First-principles data

crystal  space group  case  method  remark  result
Ir(C2H4)2Cp adsorbed on Ir(211) precovered with 7.7 CO per nm²  -  1.82 nm² cell  rev-vdW-DF2  this method missed its lab check on clean surfaces; it binds differently on the clean surface  adsorption energy relative to that on the clean surface (positive = destabilized) 3.20 eV
Si3Ge (P-4m2) with a substitutional Se concentration of 7.5×10²⁰/cm³ (6.25% of Ge lattice sites)  -  ordered alloy, periodic array of neutral dopants, at the undoped r2SCAN lattice, no spin-orbit coupling  LAK on r²SCAN geometries  not checked against measurements; its carriers are neither clearly free nor bound  undoped-host energy of the Γ–Z conduction valley 0.33 of the way from Γ toward Z, measured from the CBM 0.156 eV
oxygen vacancy in amorphous In–Ga–Zn–O (In:Ga:Zn = 3:2:1)  -  -  HISS  a learned potential made the glass; not checked against measurements  standard deviation among samples of the (+2/0) adiabatic transition level, each charge's most stable site 0.21 eV
the gas-phase reaction Cr(PF3)5 → Cr(PF3)4 + PF3  -  -  a collision-limit estimate on CCSD(T)//PBE0-D3(BJ)  not checked against measurements  maximum possible log10 k∞ at 200 °C, k∞ in s⁻¹ 0.2; maximum possible log10 k∞ at 300 °C, k∞ in s⁻¹ 3.5; maximum possible log10 k∞ at 400 °C, k∞ in s⁻¹ 5.9
HI adsorbate on Ru(0001) predosed with 0.6 p-cymene per square nanometre  -  1.59 nm² cell, cymene: p-cymene  r²SCAN+rVV10//rev-vdW-DF2  the same calculation in rev-vdW-DF2 missed its lab check on clean surfaces; an adsorbed state may be short-lived  Ead (negative = bound) -0.97 eV
a-InGaO (In:Ga = 1:5)  -  O atom (neighbours Ga at 1.84 Å (which has 4 O), Ga at 1.89 Å (4 O), Ga at 2.24 Å (5 O); 3.41 Å from the defect) at an O vacancy holding one H (charge +1; as H on metal; the missing O was bonded to 3 Ga; nearest metals Ga at 1.8 Å, Ga at 2.0 Å, Ga at 2.1 Å, Ga at 3.1 Å and Ga at 3.6 Å)  DFT-r2SCAN  not checked against measurements; a learned potential made the glass; without the cell's charged background, about 0.2 eV higher per unit of positive charge; with the core hole its sign may differ  initial-state O 1s core-level binding energy shift relative to the O average in the defect-free film 0.33 eV; initial-state O 1s core-level binding energy shift relative to the same atom in the defect-free structure 0.26 eV
α-cristobalite SiO2(101) with 4.9 single silanols per nm²  -  band of the antisymmetric Mo-Cl stretch of Cl bonded to Mo (the lower in wavenumber of 2 such; one mode per cell) at the reacting site after the step O-MoCl4* + SiH4 → O-MoHCl3* + SiH3Cl (earlier: MoCl5 binds at O-H and loses Cl as HCl), 1.6 nm² cell  rev-vdW-DF2  not checked against measurements; the product may have lower forms; less sure, as it couples to atoms that were held  surface-normal component of the infrared intensity per cell 0.0 km/mol
Si–Ge bond oxidation by aqueous H2O2/NH3 in the SiH2(OH)-GeH3 cluster model of SiGe  -  3 further explicit waters, etchant at 1 mol/L, its parts already together, multistep oxidation  ωB97M-V/SMD//B3LYP-D4  this method missed its lab check; ωB97M-V's barriers for Ge and SiGe are far above those from measured etch rates  ΔG‡(25 °C, largest rise from reactants or any earlier minimum) 45.6 kJ/mol; log10 of the Eyring rate constant per bond (s⁻¹) at 25 °C and 1 M preassociated etchant 4.8
cubic gallium antimonide (GaSb)  F-43m  Mg_Ga at the Sb core of the 30° Shockley partial dislocation, Burgers vector 1/6⟨112⟩, line along ⟨110⟩, glide plane (111), core structure: glide set, with its core atoms paired along the line, one defect per 17.3 Å of line  DFT-r2SCAN  -  shortest bond length of Mg at the dislocation core in the -1 charge state 2.77 Å; Löwdin Q(Mg), core site, charge state -1 1.35 e; core-centre distance of the minimum-energy site, charge -1 2.4 Å; excess Voronoi volume of its most stable site in the clean dislocation core, for charge state -1 7.0 %
monoclinic HfO2  P21/c  Sc on Hf's site next to Zr on Hf's site, charge +1, spin 1, about C1 symmetry, nucleus: O with 1 Zr at 2.04 Å, 1 Hf at 2.07 Å and 1 Sc at 2.16 Å, 2.56 Å from the atom with the most spin  DFT-HSE06  -  local p-channel spin population (PAW-sphere projection) 0.073 electrons
cuprite (copper(I) oxide)  -  interstitial hydrogen atom complexed with substitutional nitrogen on the oxygen site, charge 0, Cs symmetry  PBEsol at r²SCAN's lattice  the structure may be metastable in r2SCAN  nitrogen–hydrogen bond distance in the defect center 1.066 Å
cubic boron arsenide  -  substitutional manganese on the boron site, net spin 3 μB at charge +1 and 4 μB at charge 0  DD-r²SCAN  may be a broken-symmetry spin state  ε(+/0) − Ev 0.09 eV; Ec − ε(+/0) 1.79 eV
gaseous YI  -  name: yttrium monoiodide  binary-encounter-Bethe (BEB) theory on G0W0 levels//ωB97X-D3(BJ)  not checked against measurements  electron-impact total ionization cross section (TICS) at 8 eV 1.15 Å²; electron-impact total ionization cross section (TICS) at 10 eV 2.42 Å²; electron-impact total ionization cross section (TICS) at 12 eV 4.42 Å²; electron-impact total ionization cross section (TICS) at 15 eV 6.94 Å²; electron-impact total ionization cross section (TICS) at 20 eV 9.56 Å²; electron-impact total ionization cross section (TICS) at 30 eV 11.9 Å²
orthorhombic titanium monosilicide (TiSi)  Pnma  He_i diffusion  DFT-r2SCAN  not checked against measurements  [010] migration barrier ΔE_mig without zero-point vibrational energy (ZPVE) 0.34 eV; migration energy Em along [010] including zero-point energy 0.35 eV
Zn on Hf's site near the interface of amorphous HfO2 on amorphous InGaZn4O7  -  2.5 Å into the amorphous HfO2 from interface 1, at a site bonded to 7 O  DFT-HSE06  one site in one model; this method missed its lab check  isotropic 17O hyperfine parameter at the most spin-polarized atom in charge state -1 -43.9 MHz
bare Si0.5Ge0.5(100) slab with surface dimers buckled in a p(2 × 2) pattern  -  surface Si atom (bonded to Si and 2 Ge, and to N of the adsorbate; 0.6 Å below the adsorbate-free surface's top heavy atom) beside intact adsorbed aniline, coverage 0.82 per nm²  r²SCAN ΔSCF on r²SCAN+rVV10 geometries  one random arrangement of the alloy  Si 2p3/2 binding energy (referenced to the vacuum level of the adsorbate-free surface, calibrated to one measured line) 104.84 eV; Si 2p3/2 core-level shift with respect to the substrate line 0.63 eV; initial-state contribution to the Si 2p3/2 core-level shift relative to the substrate peak 0.50 eV; final-state (screening) contribution to the Si 2p3/2 binding energy shift from the substrate line 0.13 eV
the reaction MoO2Cl2* + Al* → MoO2Cl* + AlCl* on Mo(110) precovered with 14.3 Al per nm²  -  1.12 nm² cell  harmonic transition-state theory on RPBE//rev-vdW-DF2  it may split as it lands; the barrier may be too low, as DFT didn't follow the whole path; may be too fast, as any rise to the separated fragments isn't counted  common logarithm of the rate constant of the forward reaction in s⁻¹ per site, at 200 °C and unit coverages 5.5; common logarithm of the rate constant of the forward reaction in s⁻¹ per site, at 300 °C and unit coverages 6.8; common logarithm of the rate constant of the forward reaction in s⁻¹ per site, at 400 °C and unit coverages 7.7
amorphous InGaZnO_x (In/Ga/Zn molar ratio 2/3/1)  -  O atom (neighbours Ga at 1.86 Å (which has 3 O), Ga at 1.87 Å (4 O), In at 2.18 Å (5 O); 2.92 Å from the defect) at an O vacancy with one H 2.3 Å away (charge 0; as H on metal; the missing O was bonded to 2 Ga and 1 Zn; the metals nearest to the vacant site are Ga at 1.6 Å, Zn at 2.6 Å, Ga at 2.9 Å, Zn at 3.4 Å and Ga at 3.4 Å)  LAK on r²SCAN geometries  a learned potential made the glass; this form is never the stable one in HSE06  integrated s spin density within the atom's PAW sphere 0.009 electrons; l = 1 projected spin population in the atom's PAW augmentation sphere 0.058 electrons
CH4 on unpassivated IrO2(110)  -  coverage 0.83 per nm², intact  r²SCAN+rVV10  this method missed its lab check; the thin slab distorts  energy of adsorption, negative when adsorption is favorable -0.83 eV
bare Cu(111)  -  F atom (bonded to C; F-C 1.35 Å; one of 2 alike) of intact adsorbed hexafluorobutadiene, coverage 1.14 per nm²  r²SCAN ΔSCF on r²SCAN+rVV10 geometries  not checked against measurements  EB(F 1s) plus adsorbate-free surface work function, minus EB of F bonded to C in gaseous C4F6 (F–C 1.35 Å) -2.22 eV; initial-state part of the F 1s shift (relative to F bonded to C in gaseous C4F6, F-C 1.35 Å, after adding the adsorbate-free surface's work function) 0.42 eV; final-state (screening) part of the F 1s shift (relative to F bonded to C in gaseous C4F6, F-C 1.35 Å, after adding the adsorbate-free surface's work function) -2.64 eV
gaseous RuHCl2  -  name: dichlorohydridoruthenium  binary-encounter-Bethe (BEB) theory on G0W0 levels//ωB97X-D3(BJ)  not checked against measurements  maximum total EI cross section 12.8 Å²; electron energy at the ionization cross section maximum 71 eV
near-interface O interstitial in SiO2/Si(110)  -  5.7 Å into the amorphous SiO2 from interface 2, bonded to 1 H + 1 O at charge 0, bonded to 1 H + 1 Si at charge -2  HISS  one site in one model; a metastable level in HSE06; the defect moves or rebonds away from this site; not converged with the cell's size; the same calculation in HSE06 missed its lab check  Et − Ev (-1/-2), Si 0.60 eV
Cl-covered Ge(110)  -  neutral N atom on Ge's site, 1.36 nm² cell  r²SCAN+rVV10  this method missed its lab check; includes the strain of a crowded layer  6th-to-2nd-layer segregation energy, negative when segregation is favoured -0.78 eV; E_seg (layer 6 → layer 3), negative if favorable -0.24 eV; ΔE(6→4), negative when favorable -0.11 eV; ΔE_seg (6th layer → top layer, Cl from the top-layer site lost as ½ Cl2(g)), negative when favorable -0.81 eV
Os3(CO)9Se2 crystal  -  molecular crystal, space group P-1, 2 formula units per primitive cell  rev-vdW-DF2  this method missed its lab check on differences between like compounds; this functional's sublimation energies depend on the pseudopotentials  static energy of sublimation ΔE_sub, phonons and molecular vibrations excluded 118.7 kJ/mol; ΔH_subl at T = 298 K 114.3 kJ/mol; rigid-molecule static sublimation energy (in-crystal molecular geometry) 123.0 kJ/mol; ΔE_relax (isolated molecule, crystal geometry → optimized geometry) -4.3 kJ/mol